## Ba1 O2 Zn1 in Cmcm, under biaxial strain of -1% in the (001) plane
HSE06 hybrid DFT results
lattice parameter a: 3.442 Å
cell parameter along the b axis: 11.86 Å
c-axis length: 6.018 Å
ρ_calc: 6.345 g cm⁻³
average nearest-neighbor distance ⟨dNN⟩: 2.172 Å
shortest Ba–neighbor distance in the first coordination shell: 2.732 Å

## O2 Sr1 Zn1 in R-3m, under biaxial strain of -2% in the (10-10) plane
r2SCAN meta-GGA results
lattice parameter a: 3.855 Å
c-axis length: 17.53 Å
ρ_calc: 4.177 g cm⁻³
average nearest-neighbor distance ⟨dNN⟩: 1.922 Å
shortest Sr–neighbor distance in the first coordination shell: 2.493 Å
distance from Sr to its farthest first-shell neighbor: 2.526 Å

## F5 In1 Sn1 in Immm
r2SCAN meta-GGA results
lattice parameter a: 4.121 Å
c-axis length: 9.090 Å
ρ_calc: 3.798 g cm⁻³
average nearest-neighbor distance ⟨dNN⟩: 2.056 Å
shortest F–neighbor distance in the first coordination shell: 1.937 Å
distance from F to its farthest first-shell neighbor: 2.061 Å

## Ba2 Cu1 Ir1 in R3m, under biaxial strain of -1.5% in the (0001) plane
r2SCAN meta-GGA results
lattice parameter a: 4.323 Å
c-axis length: 25.58 Å
ρ_calc: 6.382 g cm⁻³
average nearest-neighbor distance ⟨dNN⟩: 2.864 Å
shortest Cu–neighbor distance in the first coordination shell: 2.496 Å
distance from Cu to its farthest first-shell neighbor: 2.496 Å

## Pb2 S3 Se1 Sn2 in R-3m, -1.5% uniaxial deformation along [0001]
r2SCAN meta-GGA results
lattice parameter a: 4.226 Å
c-axis length: 40.59 Å
ρ_calc: 6.563 g cm⁻³
average nearest-neighbor distance ⟨dNN⟩: 2.950 Å
shortest Se–neighbor distance in the first coordination shell: 2.998 Å
distance from Se to its farthest first-shell neighbor: 2.998 Å

## Hf2 Nb1 Sb1 in P4/mmm
r2SCAN meta-GGA results
lattice parameter a: 3.636 Å
c-axis length: 6.239 Å
ρ_calc: 11.51 g cm⁻³
average nearest-neighbor distance ⟨dNN⟩: 2.999 Å

## Cd3 Mg2 S4 Se1 in Imm2, under biaxial strain of +0.75% in the (001) plane
r2SCAN meta-GGA results
lattice parameter a: 4.169 Å
cell parameter along the b axis: 4.177 Å
c-axis length: 28.75 Å
ρ_calc: 3.935 g cm⁻³
average nearest-neighbor distance ⟨dNN⟩: 2.508 Å
shortest Se–neighbor distance in the first coordination shell: 2.559 Å

## H6 Mg2 Sr1 in P4/mmm
r2SCAN meta-GGA results
lattice parameter a: 3.782 Å
c-axis length: 7.983 Å
ρ_calc: 2.069 g cm⁻³
average nearest-neighbor distance ⟨dNN⟩: 1.994 Å
shortest Sr–neighbor distance in the first coordination shell: 2.547 Å
distance from Sr to its farthest first-shell neighbor: 2.674 Å

## Cs1 Na2 Rb1 S2 in P4mm
HSE06 hybrid DFT results
lattice parameter a: 4.764 Å
c-axis length: 7.772 Å
ρ_calc: 3.092 g cm⁻³
average nearest-neighbor distance ⟨dNN⟩: 3.062 Å

## B1 Bi1 S4 Sr1 in C2/m
r2SCAN meta-GGA results
lattice parameter a: 14.46 Å
cell parameter along the b axis: 6.200 Å
c-axis length: 7.598 Å
ρ_calc: 4.345 g cm⁻³
average nearest-neighbor distance ⟨dNN⟩: 2.190 Å
interaxial angle β in the conventional cell: 102.2 degrees

## As1 Ga1 In1 P1 in Pmm2
r2SCAN meta-GGA results
lattice parameter a: 4.067 Å
cell parameter along the b axis: 4.079 Å
c-axis length: 11.65 Å
ρ_calc: 4.992 g cm⁻³
average nearest-neighbor distance ⟨dNN⟩: 2.481 Å

## Ge in P43212
HSE06 hybrid DFT results
lattice parameter a: 5.938 Å
c-axis length: 7.074 Å
ρ_calc: 5.803 g cm⁻³
average nearest-neighbor distance ⟨dNN⟩: 2.486 Å
shortest Ge–neighbor distance in the first coordination shell: 2.486 Å
distance from Ge to its farthest first-shell neighbor: 2.512 Å
measured: a = 5.93, c = 6.98 Å (γ, tP12, metastable, decompressed from β-Ge), density 5880 kg/m³ (γ, tP12, metastable, decompressed from high pressure)